Simulation summary

Calculations on the (11-20) surface of MgBi2TiO6 (magnesium bismuth titanium oxide) (space group R-3) (11.3 Å thick) with PBEsol yield an average nearest-neighbor distance of 2.012 Å, a height difference between the highest and lowest nuclei in the film of 10.44 Å and a shortest interatomic distance of 1.778 Å.
With LDA, we obtain for a neutral Bi-on-Tl antisite in TlBiS2 (space group R-3m) (28-atom cell) a total magnetization of the cell of 0.000 μ_B and a largest atomic spin magnetic moment of 0.000 μ_B.
With PBE, we obtain for the (0001) surface of In2S3 (indium sulphide) (space group R-3c) (11.7 Å thick) an ionization potential of 6.8 eV.
Calculations on a (100)-oriented tetragonal lanthanum oxide chloride surface (4.1 Å thick) with PBE yield a calculated energy band gap of 4.7 eV.
With PBE, we obtain for NaBiSO (space group I41md) (remark: doubtful: the cell and its end members may not have kept one structure) an excess enthalpy over a mechanical mixture of I41/amd NaBiS2 and I41/amd NaBiO2 of 119.3 meV atom⁻¹.
Calculations on RuNiAl6 (space group P-6m2) with LDA yield a cell length a of 4.177 Å and a unit-cell parameter c of 7.622 Å.
Calculations on Sn2Ge3CSi4 (space group Cm) with r²SCAN yield an E_f of 0.3 eV/atom.
With PET-OMat-S (machine-learned potential), we obtain for K2WCl6 (space group Fm-3m) an E_f of -1.5 eV/atom. Experimentally, it has a formation enthalpy of -1380 kJ/mol (single crystal, 298 K).
Calculations on a neutral Al interstitial in InAlSb2 (space group P-4m2) (32-atom cell, from the pure elements) with LDA (remark: doubtful: it includes the strain energy of another functional's geometry) yield a formation enthalpy of 1.7 eV.
With HSE06, we obtain for a neutral Si vacancy (site 7 of 7) in SnSi7C8 (space group Pm) (32-atom cell) (remark: doubtful) a calculated largest spacing between adjacent energy levels near the Fermi level of 0.838 eV.
Calculations on the (110) surface of galena (lead sulphide) (10.6 Å thick) with PBEsol yield a surface energy γ of 0.6 J/m2.
With LDA, we obtain for a 2D form of Sn4S5Se3 (space group Pm) (1L nanosheet) (remark: doubtful) an ionization potential of 6.3 eV.
Calculations on a (010)-oriented GeSc2SeTe3 surface (space group Imm2) (8.7 Å thick) with PBE yield a calculated energy band gap of 0.3 eV.
With HSE06@PBE, we obtain for Al3As2Sb (space group P3m1) a calculated energy band gap of 1.3 eV.
Calculations on a 2D form of WMoO4 (tungsten molybdenum oxide) (space group Cm) (1L nanosheet) with LDA yield a calculated energy band gap of 1.1 eV.
With r²SCAN, we obtain for SnSiO4 (space group Pnc2) a V/N of 10 A^3/atom.
Calculations on the (110) surface of CaHF (calcium fluoride hydride) (space group F-43m) (11.6 Å thick) with HSE06@PBE yield a CBM depth below vacuum of 0.8 eV.
With PBE, we obtain for the (11-20) surface of GaAl2P3 (gallium aluminum phosphide) (space group P3m1) (5.8 Å thick) a calculated energy band gap of 0.5 eV.
With PBE, we obtain for wurtzite zinc(II) sulfide (space group P63mc) a cell length a of 3.846 Å, a unit-cell parameter c of 6.308 Å, a volumetric mass density of 4.004 g/cm^3, an average nearest-neighbor distance of 2.357 Å and a shortest interatomic distance of 2.357 Å. Experimentally, ZnS (P63mc) has a = 3.82, c = 6.238 Å (wurtzite) and a density of 4.09 g/cm³ (wurtzite 2H, X-ray density).
With MACE-MPA-0 (machine-learned potential), we obtain for a (110)-oriented cubic aluminium antimonide surface (17.5 Å thick) a surface energy γ of 0.5 J/m2.
With rSCAN, we obtain for NbWO4 (niobium tungsten oxide) (space group P21/c) a density of electronic states g(E) within roughly 0.4 eV on either side of the Fermi level of 0.919 states/eV per atom.
With PBE+D3(BJ), we obtain for In2Al3As5 (indium aluminum arsenide) (space group C2) a directional harmonic mean hole mass ⟨1/m_h*⟩⁻¹ of 0.164 m_e.
Calculations on a sheet of TiSnS4 (space group C2/m) (1 layer) with PBE+D3(BJ) yield an ionization potential of 6.3 eV.
Calculations on a Mg_{Zn}[0] center (site 4 of 4) in MgCdZn4O6 (magnesium cadmium zinc oxide) (space group P3m1) (relative to the pure elements, supercell of 36 atoms) with r2SCAN+D4 (remark: doubtful: it includes the strain energy of another functional's geometry) yield a formation enthalpy of -2.6 eV.